DFT results

Formula  Symmetry  Case  Functional  Remark  Electron effective mass [m_e]
BaSrHf2O6  P4/mmm  -0.8% biaxial strain in the (001) plane  DFT-PBE  -  0.48
Pt$_{2}$Hf$_{2}$S$_{7}$Se  Cm  at the lattice parameters of Hf$_{2}$Sn$_{2}$S$_{7}$Se  GLLB-SC  -  0.53
In3GaAlAs5  No. 160  keeping the In3GaAlP5 lattice  DFT (LDA)  -  0.06
VPb$_{2}$InO$_{6}$  Amm2  at the lattice parameters of ScPb$_{2}$VO$_{6}$  DFT (LDA)  -  1.30
CdBeSi$_{2}$P$_{4}$  I$\bar{4}$  -  DFT-r2SCAN  -  0.34
Sr$_{2}$OI$_{2}$  Cmmm  -  WC  -  0.56
lithium hexafluoroplatinate(IV) (Li$_{2}$PtF$_{6}$)  P4$_{2}$/mnm  +3% equibiaxial strain in (001), other strain components zero  DFT-PBEsol  doubtful  2.39
MoWS$_{2}$Se$_{2}$  P$\bar{6}$m2  uniaxially strained by +1.5% along [1$\bar{1}$00], zero transverse strain  r2SCAN+D3(BJ)-ATM  -  0.40
TiSnSi2O8  Pmmn  -  DFT-r2SCAN  -  1.78
Sc6InAlN8  Pmmm  -  DFT-PBE  -  0.27
Cu$_{2}$CsCl$_{3}$  Cmcm  -  WC  doubtful: it relaxed to a cell whose proportions differ from the given one's by over 8%  0.41
Al4Te2SeS  Pm  +0.5% biaxial strain in the (100) plane  DFT-PBE  -  0.56
SnZrPb$_{2}$Se$_{6}$  Cm  -  DFT-r2SCAN  -  0.61
Mo$_{4}$SSe$_{7}$  P3m1  (0001)-plane biaxial strain: -2%  rev-vdW-DF2  -  0.55
Cs2AlGaS4  C2  -1.2% biaxial strain in the (001) plane  rev-vdW-DF2  -  0.37
rock-salt rubidium bromide  Fm$\bar{3}$m  at 4 GPa  PBE+SOC  -  0.35